DFT results

fcc gold (111) on a tetragonal zirconia (001) substrate; r²SCAN+rVV10; d$_{min}$ (film–substrate) 2.41 Å; interfacial dipole shift 0.560 eV
TaGe2 (P6222); r²SCAN; bulk elastic modulus 164 GPa
amorphous Hf$_{0.6}$Al$_{0.4}$O$_{1.8}$ on 4H-SiC; r²SCAN (remark: a learned potential made the glass); ρ (insulator) 6.80 g/cm^3; optical dielectric constant of the insulator 3.50
cubic indium phosphide (110) covered by orthorhombic platinum silicide (011); r²SCAN+rVV10 with HSE06 band edges (remark: this method failed a lab check: a barrier's change between two metals on one substrate); E$_c$ − E$_F$ at the interface 0.447 eV; E$_F$ − E$_v$ at the interface 0.935 eV
aluminum fluoride (11−20)–platinum (001) interface; r²SCAN+rVV10 (remark: this method failed a lab check: a work of adhesion's change between two substrates); W$_{sep}$ 0.290 J/m²; W$_{adh}$ (upper limit 2 × metal surface energy) 0.288 J/m²; angle of contact 152 deg
cubic silicon (100) on a cubic sodium chloride (100) substrate; r²SCAN+rVV10; W$_{sep}$ 0.372 J/m²; d$_{min}$ (film–substrate) 2.82 Å; interfacial dipole shift 1.97 eV
stannite Cu$_2$CdSnTe$_4$ (001) on orthorhombic zinc orthostannate (001) [spinel (100)]; r²SCAN+rVV10 with HSE06 band edges; valence-band offset (Cu$_2$CdSnTe$_4$ minus Zn$_2$SnO$_4$) 2.01 eV; conduction-band offset (Cu$_2$CdSnTe$_4$ minus Zn$_2$SnO$_4$) -0.295 eV
orthorhombic platinum dioxide (010) on an antifluorite magnesium silicide (110) substrate; r²SCAN+rVV10; W$_{sep}$ 5.40 J/m²; d$_{min}$ (film–substrate) 1.67 Å; interfacial dipole shift 3.28 eV